DFT results

r2SCAN meta-GGA predicts that the neutral point defect v_{Pd} in KNaPdS₂ (space group Cmc2₁, No. 36) (50-atom supercell) has a mean radial shift ⟨Δr⟩ of the defect's first neighbours (negative if inward) of 0.235 Å and a max. displacement of host atoms of 0.276 Å.
GAM predicts that a (110) slab of MnCoPtAl (space group F4̄3m, No. 216) (film 8.4 angstroms in thickness) (remark: doubtful) has a spin polarization around the Fermi energy of -38.25 %.
HSE06 hybrid DFT gives the point defect Ti_{Al} (4-fold site) in brownmillerite C2A (sublattice concentration 1/8) (remark: doubtful) a theoretical widest DOS gap near the Fermi level EF of 2.664 eV.
DFT (PBEsol) predicts that a vanadium atom occupying a chromium lattice site in Sc₂CrIr₅B₂ (space group P4/mbm, No. 127) (sublattice concentration 1/4) (remark: doubtful) has a total magnetization of the cell of 8.313 μ_B.
HSE06 hybrid DFT gives a (010) slab of Hf₂Zr₃Rh₃ (space group Immm, No. 71) (film 11.7 angstroms in thickness) a work function of 4.05 eV.
DFT (PBEsol) predicts that a (112̄0) slab of TaAlN₂ (space group P3m1, No. 156) (film 6.2 angstroms in thickness) has a mean NN distance of 1.882 Å, a film thickness (nucleus to nucleus) of 4.752 Å and a minimum interatomic distance of 1.808 Å.
r2SCAN meta-GGA predicts that LiSiGeAs₃ (space group Cc, No. 9) has an elastic-constant Debye temperature TD of 309.9 K.
r2SCAN meta-GGA gives the point defect Ti_{Ca} (next to 6 As and 6 Cu) in Ca₃Cu₂Ni₂As₄ (space group P3̄m1, No. 164) (sublattice concentration 1/9) a DOS near EF (about ±0.4 eV) of 0.418 states/eV per atom, a spin polarization around the Fermi energy of 15.26 %, a total magnetization of the cell of 1.209 μ_B and a highest spin moment of any atom of 1.314 μ_B.
M06-HF predicts that the neutral point defect Seᵢ in In₇GaSe₄S₄ (space group P1, No. 1) (32-atom supercell) has a theoretical widest DOS gap near the Fermi level EF of 5.760 eV and a theoretical E_LUMO − E_HOMO of 5.760 eV.
DFT (PBEsol) predicts that the point defect Mn_{V} in A15 V₃Pd (sublattice concentration 1/24) (remark: doubtful) has a total magnetization of the cell of 2.495 μ_B.
PET-MAD-S 1.6 (machine-learned potential) gives the (111) surface of WMo (space group Fd-3m) (3.6 Å film) a surface energy σ of 3.66 J/m^2.
r2SCAN+SOC predicts that a (010) slab of La₃Pd₃Ge (space group Imm2, No. 44) (film 10.8 angstroms in thickness) (remark: doubtful: it includes the strain energy of another functional's geometry) has a surface energy σ of 1.09 J/m^2.
DFT (PBEsol) predicts that a neutral Pt vacancy (site 1 of 7) in Pt11In5 (space group P2/m) (32-atom cell) has a DOS near EF (about ±0.4 eV) of 0.440 states/eV per atom.
r2SCAN meta-GGA predicts that Y3Ga2SnGe (space group Cm) has an average distance between Ge and its 9 nearest neighbours of 3.039 Å and an average distance between Sn and its 9 nearest neighbours of 3.118 Å.
MACE-MPA-0 (machine-learned potential) gives a (010) slab of Ga₆P₂As₃Sb (space group Cm, No. 8) (film 6.0 angstroms in thickness) a surface energy σ of 0.54 J/m^2.
HSE12s predicts that the (11-20) surface of Ba3As (space group R-3m) (9.2 Å film) has a theoretical electronic band gap of 0.00 eV.